Within DFT-HSE06, a sheet of WSnS4 (remark: doubtful) is found to have a work function of 6.24 eV.
Within DFT-PBEsol, the (11-20) C2InSSc4 surface (P-6m2) (8.4 Å thin film) is found to have a surface energy of 1.64 J/m2.
Within DFT-HSE06, a neutral As-on-P antisite (AsP) in Al3As3InP (Pmm2) (supercell of 32 atoms) is found to have a mean outward shift of the defect site's first shell of neighbours of 0.059 Å and a largest shift of a host atom of 0.062 Å.
Within DFT-HSE06, the (11-20) scandium(III) telluride surface (R-3) (7.0 Å thin film) is found to have a calculated smallest direct gap of 1.855 eV.
Fe8Zn (I4/mmm) was studied in DFT-PBEsol, where its density of states within about 0.2 eV of the Fermi level equals 1.010 states/eV per atom, its spin polarisation near the Fermi level equals 5.23 %, its shear modulus (Hill average) equals 79.80 GPa, its Young's modulus (Hill average) equals 206.6 GPa, its elastic constant C11 equals 237.0 GPa and its elastic constant C12 equals 158.3 GPa.
Within DFT-r2SCAN, a Li substitutional on Ga (LiGa) in Cu6GaZn (P-6m2) (on 1 of 6 sublattice sites) is found to have a lattice constant a of 5.131 Å, a lattice constant c of 4.196 Å, a mean distance from the doped site to its 12 nearest neighbours of 2.568 Å and a change in volume per atom of -0.333 %.
Within DFT-r2SCAN, a neutral vacancy on the Mg sublattice (VMg) (4-fold site) in Al4Mg5Zn4 (P-1) (supercell of 26 atoms) is found to have a density of states within about 0.4 eV of the Fermi level of 0.356 states/eV per atom.
Al4Se3STe2 (Cm) was studied in DFT-r2SCAN, where its mean distance from Se to its 3 nearest neighbours equals 2.434 Å and its mean distance from S to its 3 nearest neighbours equals 2.306 Å.
A Cu substitutional on Ni (CuNi) (4-fold site) in Ge4Ni3PtSr2 (C222) (on 1 of 9 sublattice sites) was studied in AM05 (remark: doubtful: it includes the strain energy of another functional's geometry), where its substitution energy equals 0.34 eV.
Within r2SCAN+D3(BJ)-ATM, the (100) Mg2N2Zn surface (C2/m) (9.3 Å thin film) is found to have a surface energy of 1.40 J/m2.
the (11-20) Cd2PbSTe2 surface (P3m1) (7.0 Å thin film) was studied in sX-LDA, where its electron affinity equals 3.65 eV.
Within SOGGA, a Se substitutional on As (SeAs) (site 1 of 2) in As5In8N3 (I-4m2) (on 1 of 10 sublattice sites) is found to have a density of states within about 0.4 eV of the Fermi level of 0.148 states/eV per atom.
Sb substituting for Mn in Na2MnGeO4 (Pc) (1 in 4) was studied in DFT-HSE06, where its calculated widest gap near the Fermi level equals 2.375 eV, its calculated gap between filled and empty levels equals 1.039 eV, its net spin moment of the cell equals 16 μB and its largest spin moment on one atom equals 4.264 μB.
A (100) film of Ni2AuZn (about 8 Å thick (on the ordered crystal's own axes), with Ag for the outermost Au) was studied in DFT-HSE06 (remark: doubtful: the cells may differ in a second way, such as a distortion that only some of them made, so their differences needn't come from the stated change), where its largest spin moment on one atom equals 0.976 μB.
tin monoxide (Pca21) was studied in r2SCAN+SOC, where its hole mass (harmonic mean over directions) equals 0.842 m_e.
Within PET-OMat-S+D3(BJ) (machine-learned potential), a Sn substitutional on Ge (SnGe) in GePdZr (Pnma) (on 1 of 8 sublattice sites) is found to have a substitution energy of 0.88 eV.
A neutral vacancy on the Rh sublattice (VRh) in CaRh2Y (P4/mmm) (supercell of 32 atoms) was studied in EV93, where its density of states within about 0.4 eV of the Fermi level equals 0.428 states/eV per atom.
The (110) surface of rock-salt InAs (Fm-3m) (12.0 Å film) was studied in DFT-r2SCAN, where its density of states within about 0.2 eV of the Fermi level equals 0.463 states/eV per atom.
Within optB88-vdW, a Te substitutional on Se (TeSe) (site 2 of 4) in Hf2Se8TaTi (P2/m) (on 1 of 16 sublattice sites) is found to have a density of states within about 0.4 eV of the Fermi level of 0.371 states/eV per atom.
Within vdW-DF2, a Se substitutional on N (SeN) (site 1 of 4) in Hf3N2O3 (Cm) (on 1 of 8 sublattice sites) (remark: doubtful: it includes the strain energy of another functional's geometry) is found to have a substitution energy of 4.22 eV.
C2LaMo4PrSi4 (I4/mmm) was studied in DFT-r2SCAN, where its volume equals 16.3 Å³/atom.
An Au substitutional on Ag (AuAg) (6-fold site) in Ag8Ca3 (Im-3m) (on 1 of 32 sublattice sites) was studied in mBEEF, where its substitution energy equals -0.62 eV.
In the lab, undoped Al1 Sb1 (sphalerite, F-43m) shows a band gap of 1.58 eV (300 K, indirect). Within DFT (LDA), Al-site Bi in Al1 Sb1 (F4̄3m) (1 in every 27 substituted) is found to have a calculated widest gap near the Fermi level of 0.333 eV and a calculated gap between filled and empty levels of 0.333 eV.
A Zn substitutional on Cu (ZnCu) in Au5BiCu (P4/mmm) (on 1 of 4 sublattice sites) was studied in DFT-HSE06, where its substitution energy equals -0.40 eV.
A Ga substitutional on Pb (GaPb) in zero-dimensional perovskite tetracesium lead hexabromide (R-3c) (on 1 of 4 sublattice sites) was studied in DFT-r2SCAN, where its net spin moment of the cell equals 1 μB and its largest spin moment on one atom equals 0.388 μB.
Within SG4, a vanadium substitutional on Ti in C3TiZr2 (I4/mmm) (on 1 of 5 sublattice sites) is found to have a substitution energy of 1.18 eV.
Within r2SCAN+D3(BJ), a sheet of S4SnTe (Pmn21) (3 layers thick) (remark: doubtful) is found to have a mean electron mass of 0.44 m_e.
P substituting for Se in Fr2PdSe2 (Immm) (1 in 14) was studied in DFT-PBEsol, where its substitution energy equals 1.51 eV.
Within PET-OMat-S (machine-learned potential), the (100) CoInTi2 surface (C2/m) (12.3 Å thin film) is found to have a surface energy of 1.49 J/m2.
the (010) Au3Pd2Sn2 surface (C2/m) (5.2 Å thin film) was studied in DFT-HSE06, where its calculated band gap equals 0.00 eV.
Within DFT-r2SCAN, Al3GaGe2W3 (C2) is found to have a lattice constant a of 4.829 Å, a lattice constant b of 8.356 Å and a lattice constant c of 6.673 Å.
the (100) CaCoGe2Ni surface (I-4m2) (4.0 Å thin film) was studied in r2SCAN+rVV10, where its net moment equals 0.38 μB/atom.